Calculated properties

Calculations on the gas-phase dissociative ionization e⁻ + SiMe(NH2)2 → SiMe(NH2) + NH2⁺ + 2 e⁻ with CCSD(T)//ωB97X-D3(BJ) (remark: not checked against measurements) yield an E_th (thermochemical, 0 K) of 13.88 eV.
Calculations on the gas-phase dissociative electron attachment e⁻ + MoO2Cl(OiPr) → MoO2Cl + OiPr⁻ with ωB97M-V//ωB97X-D3(BJ) (remark: not checked against measurements) yield an E_th (thermochemical, 0 K) of 2.47 eV.
With B2GP-PLYP-D3(BJ)//ωB97X-D3(BJ), we obtain for the gas-phase dissociative ionization e⁻ + YCp2 → YCp + Cp⁺ + 2 e⁻ (remark: not checked against measurements; a ground state's spin is unsure) an E_th (thermochemical, 0 K) of 12.44 eV.
With ωB97M-V//ωB97X-D3(BJ), we obtain for the electron-induced fragmentation of gas-phase SnI into I⁺, a neutral tin atom and 2 outgoing electrons (remark: not checked against measurements; an atom's spin-orbit lowering may be too small) an E_th (thermochemical, 0 K) of 12.99 eV.
Calculations on ion-pair production in the gas phase (e + W(C2H4)(CO)5 → C2H4⁺ + W(CO)5⁻ + e) with PBE0-D3(BJ)//ωB97X-D3(BJ) (remark: not checked against measurements) yield an E_th (thermochemical, 0 K) of 9.42 eV.
With PBE0-D3(BJ)//ωB97X-D3(BJ), we obtain for the gas-phase dissociative ionization e⁻ + AsH2(NEt2) → AsH(NEt2) + H⁺ + 2 e⁻ (remark: not checked against measurements) an E_th (thermochemical, 0 K) of 16.33 eV.
Calculations on the reaction ScCl3(OH2)(g) + e⁻ → ScCl2(OH2)⁻(g) + Cl(g) with CCSD(T)//ωB97X-D3(BJ) (remark: not checked against measurements) yield an E_th (thermochemical, 0 K) of 4.47 eV.
With B2GP-PLYP-D3(BJ)//ωB97X-D3(BJ), we obtain for the gas-phase dissociative ionization e⁻ + AlCl(OtBu) → AlCl + OtBu⁺ (rearranged) + 2 e⁻ (remark: not checked against measurements) an E_th (thermochemical, 0 K) of 8.82 eV.
Calculations on the gas-phase dissociative ionization e⁻ + Ta(NtBu)(NMe2)2 → Ta(NMe2)2⁺ + NtBu + 2 e⁻ with r²SCAN-D4//ωB97X-D3(BJ) (remark: not checked against measurements; a ground state's spin is unsure) yield an E_th (thermochemical, 0 K) of 11.46 eV.
With r²SCAN-D4//ωB97X-D3(BJ), we obtain for the gas-phase dissociative ionization e⁻ + ZnEt(OSiMe3) → Zn(OSiMe3)⁺ (rearranged) + C2H5 + 2 e⁻ (remark: not checked against measurements) an E_th (thermochemical, 0 K) of 8.92 eV.
Calculations on the reaction SiF3Cl(g) + e⁻ → SiF3⁺(g) + Cl⁻(g) + e⁻ with ωB97M-V//ωB97X-D3(BJ) (remark: not checked against measurements) yield an E_th (thermochemical, 0 K) of 10.52 eV.
With r²SCAN-D4//ωB97X-D3(BJ), we obtain for the gas-phase dissociative electron attachment e⁻ + GeMe2(NMe2) → GeMe(NMe2) + CH3⁻ (remark: not checked against measurements) an E_th (thermochemical, 0 K) of 1.56 eV.
With PBE0-D3(BJ)//ωB97X-D3(BJ), we obtain for the gas-phase dissociative electron attachment e⁻ + AcOnBu → CH3CH2CH2CH2O + CH3CO⁻ (parent molecule: butyl acetate) (remark: not checked against measurements) an E_th (thermochemical, 0 K) of 3.83 eV.
Calculations on the gas-phase dissociative electron attachment e⁻ + WCl5(NHMe2) → WCl4(NHMe2) + Cl⁻ with r²SCAN-D4//ωB97X-D3(BJ) (remark: not checked against measurements) yield an E_th (thermochemical, 0 K) of -0.64 eV.
Calculations on the gas-phase dissociative electron attachment e⁻ + CF3COMe → CH3C(O)CF2 + F⁻ (parent molecule: 1,1,1-trifluoroacetone) with PBE0-D3(BJ)//ωB97X-D3(BJ) (remark: not checked against measurements) yield an E_th (thermochemical, 0 K) of 1.50 eV.
Calculations on the gas-phase dissociative electron attachment e⁻ + TiCp(OH)2 → TiCp(OH) + OH⁻ with ωB97M-V//ωB97X-D3(BJ) (remark: not checked against measurements) yield an E_th (thermochemical, 0 K) of 3.11 eV.